Calculations on GaBiO3 in R3c, #161 with HSE06 yield a calculated energy band gap of 4.4 eV.
Calculations on GaAsHBr in P3m1, #156 with r2SCAN yield a calculated Kane energy at the minimum direct band gap of 9.47 eV.
With phonons at Γ and the response to a field (r2SCAN), we obtain for HfCuTlS3 in Cmcm, #63 (temperature: 900, bands: hse06, carriers: holes, doping: 19) a static dielectric constant used in AMSET of 34.9 and an effective phonon energy for polar optical scattering of 23 meV.
With HSE06, we obtain for AlTe (aluminum monotelluride) in R-3m, #166 a calculated minimum direct band gap of 2.25 eV and a calculated SOC-corrected band gap of 1.51 eV.
With r2SCAN+rVV10, we obtain for the TaNaSe2(0001) surface in P63/mmc, #194 an E_surf of 0.8 J/m².
Calculations on NdSBr in P21/c, #14 with r2SCAN (remark: 4f moments left out) yield a net magnetization of 0.0 μ_B/atom.
With r2SCAN, we obtain for Hf2BiPrO7 in P21, #4 an elastic shear modulus of 67 GPa and a Young's modulus E of 169 GPa.
With G0W0 with spin-orbit coupling, we obtain for Ge3SiO8 in Immm a calculated energy band gap of 5.3 eV.
Calculations on HfTiO4 (hafnium titanate) in P21, #4 with r2SCAN yield an elastic shear modulus of 98 GPa and a Young's modulus E of 251 GPa.
With r2SCAN, we obtain for the (213) surface of CuGaGe2P4 in I-42m (remark: may be polar) an E_surf of 1.0 J/m².
With r2SCAN+DMFT at 600 K with no U on the anions and a fixed double counting, we obtain for Al2Fe2SiTe2 in C2/m, #12 a DMFT luminous transmittance of a 10 nm thick metallic film of 57 %, a calculated paramagnetic-state gap in the dynamical mean-field theory calculation of optical properties of 0.0 eV, a ratio of DMFT to DFT optical spectral weight up to 0.5 eV of 74 %, an absorption coefficient at a wavelength of 5000 nm from dynamical mean-field theory of 21.1 per μm, a DMFT reflectance at 5000 nm of 74 % and a flat-surface solar absorptivity calculated by DMFT of 66 %.
With r2SCAN, we obtain for Hf4CN3 in Pm-3m a bulk modulus B of 275 GPa.